* hydroxylated (101) face of α-cristobalite SiO2 with 4.9 OH nm⁻² present as single silanols, band of the rock of CH3 bonded to Si (the highest in wavenumber of 3 such; 3 modes per cell) at the reacting site before the step O-SiMe3* + Sn(NMe2)4 → O-Sn(NMe2)3* + SiMe3(NMe2) (earlier: SiMe3(NMe2) binds at O-H and loses NMe2 as HNMe2), slab model with a cell area of 1.6 nm²: rev-vdW-DF2 (remark: such values missed their lab check in r2SCAN+rVV10) intensity-weighted harmonic frequency ΣI_iω_i/ΣI_i 839 1/cm